Task: estimate the PBE result for AlO₆Sm₂Ti (R3̄, No. 148).
Answer: total magnetic moment per atom 1.1 μB/atom

Task: estimate the PET-MAD-S 1.6 (machine-learned potential) result for Ga5ScN6 (Cm).
Answer: G<sub>H</sub> 89.88 GPa, polycrystalline Young's modulus (Hill) 230.7 GPa, Voigt-Reuss-Hill Poisson ratio ν<sub>VRH</sub> 0.283, v<sub>L</sub> (polycrystal) 7.302 km/s, S-wave velocity of the polycrystalline material 4.015 km/s and Debye temperature (elastic) 584.4 K

Task: estimate the LDA result for NiW2 (Fm-3m).
Answer: N(E) within ~0.2 eV of E<sub>F</sub> 1.235 states/eV per atom and average Fermi velocity 3.925 10⁵ m/s

Q: What does PET-OMAD-S (machine-learned potential) give for orthorhombic HfTiSi<sub>4</sub> (Amm2) (-1.5% (010) biaxial strain)?
A: The strain energy is 4.721 meV/atom and the average in-plane stress (σ<sub>xx</sub> + σ<sub>yy</sub>)/2 (tensile > 0) is -3.469 GPa.

Q: What does PBEsol give for rhombohedral NiAg (R-3m)?
A: The N(E) within ~0.2 eV of E<sub>F</sub> is 0.997 states/eV per atom, the average Fermi velocity is 3.223 10⁵ m/s, the DOS spin polarization near E<sub>F</sub> is -49.95 %, the largest atomic spin magnetic moment is 0.321 μB and the ΔE (vs. P4/mmm phase) is -9.11 meV/atom.

Q: What does PBE+D3(BJ) give for hexagonal AlB<sub>7</sub>P<sub>8</sub> (P-6m2) (P = 6 GPa)?
A: The computed energy gap is 0.0 eV.

Task: estimate the SCAN result for orthorhombic CrAlO<sub>2</sub>Cl<sub>2</sub> (Pmm2) (+3% uniaxial deformation along [010]) (remark: doubtful).
Answer: orientationally averaged effective hole mass (harmonic average) 1.398 m₀

Q: What does EAM (force field) give for B2 CoAl (+3% uniaxial deformation along [111])?
A: The volume per atom is 11 Å^3/atom.

Q: What does LDA give for hexagonal Ru<sub>2</sub>B<sub>3</sub> (P6<sub>3</sub>/mmc) (-0.5% (0001) biaxial strain)?
A: The computed energy gap is 0.0 eV.

Task: estimate the MACE-MPA-0 (machine-learned potential) result for hexagonal SnGe<sub>3</sub> (P6<sub>3</sub>mc).
Answer: volume per atom 26 Å^3/atom

Task: estimate the PBEsol result for Ga2AlN3 (Immm) (-3% uniaxial strain along [100], other dimensions held).
Answer: strain energy 14.15 meV/atom and applied uniaxial stress (σ > 0 for tension) -17.15 GPa

Q: What does r²SCAN give for an atomically thin sheet of BiPSeTe<sub>2</sub>?
A: The computed lowest direct band-gap energy E<sub>dir</sub> is 1.026 eV.